oxygen-vacancy–nitrogen complex near the interface of an amorphous SiO2 film on amorphous InGaZnO4 (z = 1.2 Å into amorphous InGaZnO4, with z = 0 at interface 2) was studied in HSE06 (remark: one site in one model), where its net spin magnetic moment in charge state -1 equals 0.00 Bohr magnetons, its shortest bond length of the N atom, to Zn, charge state -1 equals 2.026 Å and its atomic charge of N in the intrinsic atomic orbital basis, charge state -1 equals -1.10 e.